Ti4Al5 [I4/mmm]
functional: r²SCAN
calculated electronic band gap: 0.00 eV

FrTmHgSe3 [Cmcm]
functional: HSE
remark: 4f levels left out
calculated direct gap Eg^dir: 2.25 eV
calculated energy gap including spin-orbit interaction: 2.15 eV
calculated minimum direct band gap with spin-orbit coupling: 2.15 eV

Fr2MnCl4 [I4/mmm]
functional: r²SCAN+U+rVV10
average spin moment per Mn atom including induced moments: 5 μB

K3YBi2Se6 [C2/m]
functional: r²SCAN+rVV10
electric field gradient (EFG) Vzz at yttrium nuclei: 1.42 ×10²¹ V/m²
Y-site field-gradient asymmetry parameter: 0.11
electric field gradient (EFG) Vzz at bismuth nuclei: -2.10 ×10²¹ V/m²
Bi-site field-gradient asymmetry parameter: 0.00
magnitude of the Bi quadrupole coupling constant: 21.4 MHz
highest zero-field quadrupole resonance frequency of the Bi nuclei: 3.57 MHz

Ba3Mn3N5 [P-1]
functional: r²SCAN
bulk modulus K: 75 GPa

LaY2Mg3RhIr2 [Amm2]
functional: r²SCAN
shear modulus μ: 34.9 GPa
elastic modulus: 92.7 GPa
Poisson's ratio: 0.33
crystallographic density Dx: 7.66 g/cm3
K: 89.3 GPa
universal anisotropy: 0.45

WMo2Cr3 [Cmmm]
functional: r²SCAN
reflection dip wavelength λ_dip: 430 nm
dip reflectance: 57 %

Rb2SrPuO6 [Fm-3m]
functional: r²SCAN
mean atomic volume: 17.4 A^3/atom

(C12H10O4N2)Cl2 [C2]
functional: r²SCAN+rVV10
average volume of carbon atoms by Bader partitioning: 8.9 Å³
average volume of hydrogen atoms by Bader partitioning: 3.9 Å³
average volume of oxygen atoms by Bader partitioning: 17.0 Å³
average volume of nitrogen atoms by Bader partitioning: 13.8 Å³
average volume of chlorine atoms by Bader partitioning: 34.1 Å³

RbLiS [P4/nmm]
functional: r²SCAN
Pugh's ductility index (B/G): 1.66
longitudinal speed of sound: 4.09 km/s
speed of sound (transverse waves): 2.36 km/s
Debye sound velocity vD: 2.62 km/s
Debye temp.: 272 K
minimum lattice thermal conductivity: 0.60 W/m-K

CoPd5 [Cmmm]
functional: r²SCAN
fractional change in magnetic moment per fractional change in volume: 0.23
K: 180 GPa

Cs4V2O3S4 [Pnma]
functional: r²SCAN+rVV10
effective electron mass in the b direction: 3.3 mₑ
me*[100]: 15 mₑ

LaCuF5 [C2/c]
functional: r²SCAN+U
mean atomic volume: 16.2 A^3/atom

Ti4Ni2P3 [Amm2]
functional: r²SCAN
reflectivity (450 nm): 48 %
reflectivity (550 nm): 50 %
reflectivity (633 nm): 51 %
reflectivity (650 nm): 52 %

C23H30O9 [P1]
functional: r²SCAN+rVV10
mean atomic volume: 8.8 A^3/atom

C13H21NO3 [P2_1]
functional: r²SCAN+rVV10 shifted to the HSE06 gap
principal refractive index at 589 nm (axis inclined 20° to c): 1.56
refractive index nb at 589 nm: 1.61
n (λ = 589 nm, E at 26° to a): 1.62

Ca3Ti2O7 [Pbcn]
functional: r²SCAN + spin-orbit coupling
hole-band spin splitting: 0.00 meV
α (VB spin splitting): 0.00 eV Å
CB spin splitting: 0.00 meV
CB spin-splitting coefficient α: 0.00 eV Å

Sr2Cu3AgP4 [P-4m2]
functional: r²SCAN
Sr 4d contribution to N(EF) in states per eV per Sr atom: 0.16
Cu 3d contribution to N(EF) in states per eV per Cu atom: 0.25
Ag 4d contribution to N(EF) in states per eV per Ag atom: 0.17
P 3p contribution to N(EF) in states per eV per P atom: 0.58

CaCo2P2 [P-3m1]
functional: r²SCAN
average volume of calcium atoms by Bader partitioning: 12.9 Å³
average volume of cobalt atoms by Bader partitioning: 12.6 Å³
average volume of phosphorus atoms by Bader partitioning: 19.9 Å³

Sr2CuWO6 [C2/m]
functional: r²SCAN shifted to the HSE06 gap
lowest photon energy with direct absorption coefficient α_dir ≥ 1 μm⁻¹: 3.90 eV
calculated onset–gap separation (E_onset − E_gap): 0.04 eV
lowest photon energy with direct absorption coefficient α_dir ≥ 10 μm⁻¹: 4.45 eV
optical absorption coefficient for vertical transitions at a wavelength of 589 nm: 0.00 per μm
ideal solar cell efficiency η (thickness L = 0.5 μm, direct absorption): 0.1 %

Mn2HfTaO8 [Cmmm]
functional: r²SCAN+U
mean atomic volume: 11.0 A^3/atom

Mg2RuZn3 [R-3m]
functional: r²SCAN
interband imaginary permittivity ε″ at 0.5 eV: 51
interband imaginary permittivity ε″ at 0.75 eV: 25
interband imaginary permittivity ε″ at 1 eV: 22
interband imaginary permittivity ε″ at 1.25 eV: 23
interband imaginary permittivity ε″ at 1.5 eV: 22
interband imaginary permittivity ε″ at 2 eV: 16

Sr2Pd5Cu2Bi [P4/mbm]
functional: r²SCAN
real part of the dielectric function at 633 nm: 0.38
imaginary permittivity ε″ at 633 nm: 23

Y2MgFe2 [P4/mbm]
functional: r²SCAN
lightness in the CIE L*a*b* color space: 78
a* value: 2
CIELAB b*: 0.00
CIELAB chroma C*: 2

Sc2RhGe [P2_1/m]
functional: r²SCAN
DOS(EF): 0.39 per eV per atom

Cu5Au4 [I4/mmm]
functional: r²SCAN
Cu 3d contribution to N(EF) in states per eV per Cu atom: 0.094
Au 5d contribution to N(EF) in states per eV per Au atom: 0.082

Cu4Zn2Ge [Cmmm]
functional: r²SCAN
Ge 4p orbital occupancy per atom: 3.3
band center ε_4p − EF of occupied Ge states: -4.15 eV

Ni2CoAl [F-43m]
functional: r²SCAN
shortest Ni–Al bond length: 2.45 angstrom
shortest Ni–Co bond length: 2.45 angstrom
Ni–Ni nearest-neighbor distance: 2.45 angstrom

HfRhIrZn [F-43m]
functional: r²SCAN
shortest Hf–Ir bond length: 2.71 angstrom
shortest Rh–Zn bond length: 2.71 angstrom

BaAuIn2Al [I4mm]
functional: r²SCAN
remark: metallic, and in good metals electrons carry most of the heat
Pugh's ductility index (B/G): 1.89
longitudinal speed of sound: 3.58 km/s
speed of sound (transverse waves): 1.99 km/s
Debye sound velocity vD: 2.22 km/s
Debye temp.: 223 K
minimum lattice thermal conductivity: 0.48 W/m-K

K2UPuSe4 [P2/m]
functional: HSE
calculated electronic band gap: 0.84 eV

C8H15NO6 [P2_1]
functional: r²SCAN+rVV10 shifted to the HSE06 gap
refractive index extrapolated to infinite wavelength: 1.59
optical permittivity ε_opt: 2.52
n at 589 nm: 1.60
birefringence Δn at long wavelengths: 0.056
birefringence (λ = 589 nm): 0.060
Vd: 69